{"compound": "ordered Sn0.5Si0.5", "space_group": "No. 24", "method": "PBE", "ρ [g/cc]": 4.421, "average nearest-neighbour interatomic distance [Å]": 2.525, "unit-cell edge length a [Å]": 6.035, "cell length b [Å]": 6.046, "lattice constant c [Å]": 12.09}
{"compound": "Mn2La2I", "space_group": "No. 187", "method": "PBEsol", "ρ [g/cc]": 6.989, "average nearest-neighbour interatomic distance [Å]": 2.808, "unit-cell edge length a [Å]": 3.898, "lattice constant c [Å]": 9.293, "Mn-site bond length averaged over the 3 nearest neighbours [Å]": 2.250}
{"compound": "InCoAu", "space_group": "No. 194", "method": "PBEsol", "ρ [g/cc]": 13.10, "average nearest-neighbour interatomic distance [Å]": 2.626, "unit-cell edge length a [Å]": 4.448, "lattice constant c [Å]": 5.485, "Co-site bond length averaged over the 11 nearest neighbours [Å]": 2.787}
{"compound": "B2 NiAl", "space_group": "No. 221", "measured": "density = 5.9 g/cm³ (298 K), a = 2.88 Å (B2, kappa-iii precipitate in cast nickel-aluminium bronze)", "method": "PBE", "ρ [g/cc]": 5.873, "average nearest-neighbour interatomic distance [Å]": 2.506, "unit-cell edge length a [Å]": 2.893, "Ni-site bond length averaged over the 8 nearest neighbours [Å]": 2.506}
{"compound": "Ag2AuI3", "space_group": "No. 63", "method": "PBEsol", "ρ [g/cc]": 7.888, "average nearest-neighbour interatomic distance [Å]": 2.824, "unit-cell edge length a [Å]": 4.562, "cell length b [Å]": 23.22, "lattice constant c [Å]": 6.308, "average distance from the I site to its first coordination shell [Å]": 2.923}
{"compound": "Ba2ZrFeO6", "space_group": "Fm-3m", "method": "PBE", "ρ [g/cc]": 6.483, "shortest Zr nearest-neighbour distance [Å]": 2.110, "maximum distance from Zr to its first-shell neighbors [Å]": 2.110}
{"compound": "ordered In0.6Ga0.4Sb0.6As0.4", "space_group": "No. 44", "method": "PBE", "ρ [g/cc]": 5.329, "average nearest-neighbour interatomic distance [Å]": 2.701, "unit-cell edge length a [Å]": 4.446, "cell length b [Å]": 4.456, "lattice constant c [Å]": 31.42, "Sb-site bond length averaged over the 4 nearest neighbours [Å]": 2.764}
{"compound": "Co6CdGe6", "space_group": "No. 191", "method": "PBE", "ρ [g/cc]": 8.569, "average nearest-neighbour interatomic distance [Å]": 2.455, "unit-cell edge length a [Å]": 5.102, "lattice constant c [Å]": 7.753, "Cd-site bond length averaged over the 20 nearest neighbours [Å]": 3.073}